substitutional Cu on the Al sublattice at the Σ3 (112)/[1-10] STGB in L1_2 Al<sub>3</sub>Sc, substitutional at an Al site 0.4 Å from the GB plane, one solute per 1.64 nm² / r²SCAN (remark: not checked against measurements) / ΔE<sub>seg</sub> from a substitutional site in bulk Al<sub>3</sub>Sc (negative = attractive): 0.00 eV